DFT results

[MACE-MPA-0 (machine-learned potential)] A15 V₃Ga, at 4 GPa: atomic volume = 13.2 Å^3/atom
[vdW-DF-C09] CSi₃O₈ [C2/m]: atomic volume = 7.7 Å^3/atom
[SevenNet-l3i5+D3(BJ) (machine-learned potential)] MgCd3S2Se2 [Cm], -1% biaxial strain in the (001) plane: atomic volume = 26.0 Å^3/atom
[MACE-MPA-0 (machine-learned potential)] Li₂HfO₃ [Immm]: atomic volume = 10.0 Å^3/atom
[r2SCAN+rVV10] BaTaO₃ [Pm3̄m], +1% biaxial strain in the (111) plane: atomic volume = 13.8 Å^3/atom
[GFN1-xTB (tight binding)] CdZnGa₄O₈ [C2/m], -0.5% biaxial strain in the (001) plane: atomic volume = 11.4 Å^3/atom
[PET-OMat-S (machine-learned potential)] In2GaAsSb2 [Imm2], +2.4% biaxial strain in the (010) plane: atomic volume = 33.0 Å^3/atom
[EAM (force field)] Co₂Cu₂Al [Imm2], -1.5% uniaxial strain along [100] (remark: doubtful: it relaxed to a cell whose proportions differ from the given one's by over 8%): atomic volume = 12.4 Å^3/atom